First-principles data

Pt12ZnSn3 (P4/mmm); DFT-r2SCAN; mean Bader charge (Pt): -0.38 e; mean Bader charge (Zn): 0.79 e; mean Bader charge (Sn): 1.25 e
K2FeC4O4 (Fddd); DFT-r2SCAN; mean Bader charge (K): 0.88 e; mean Bader charge (Fe): 0.65 e; mean Bader charge (C): 0.69 e; mean Bader charge (O): -1.30 e
Tl2CaOsO6 (C2/m); DFT-r2SCAN; mean Bader charge (Tl): 0.89 e; mean Bader charge (Ca): 1.63 e; mean Bader charge (Os): 2.92 e; mean Bader charge (O): -1.05 e
3R-TaS2 (R3m); r2SCAN+rVV10; mean Bader charge (Ta): 1.86 e; mean Bader charge (S): -0.93 e
ScCo2Al10 (Cmcm); DFT-r2SCAN; mean Bader charge (Sc): 1.47 e; mean Bader charge (Co): -4.06 e; mean Bader charge (Al): 0.67 e
Sr3SeO6 (Cc); DFT-r2SCAN; mean Bader charge (Sr): 1.61 e; mean Bader charge (Se): 2.87 e; mean Bader charge (O): -1.28 e
NiCoSb2S2 (P21); DFT-r2SCAN; mean Bader charge (Ni): 0.20 e; mean Bader charge (Co): 0.24 e; mean Bader charge (Sb): 0.60 e; mean Bader charge (S): -0.82 e
Sc2Ta (C2/m); DFT-r2SCAN; mean Bader charge (Sc): 1.04 e; mean Bader charge (Ta): -2.08 e
RbYZnBr6 (P312); r2SCAN+rVV10; mean Bader charge (Rb): 0.87 e; mean Bader charge (Y): 2.10 e; mean Bader charge (Zn): 1.11 e; mean Bader charge (Br): -0.68 e
Zn8Al (I4/mmm); DFT-r2SCAN; mean Bader charge (Zn): -0.07 e; mean Bader charge (Al): 0.54 e
MgAl4O7 (C2/c); DFT-r2SCAN; mean Bader charge (Mg): 1.77 e; mean Bader charge (Al): 2.57 e; mean Bader charge (O): -1.72 e
YSc2NiCu2Al3 (Amm2); DFT-r2SCAN; mean Bader charge (Y): 1.57 e; mean Bader charge (Sc): 1.53 e; mean Bader charge (Ni): -2.99 e; mean Bader charge (Cu): -1.86 e; mean Bader charge (Al): 0.69 e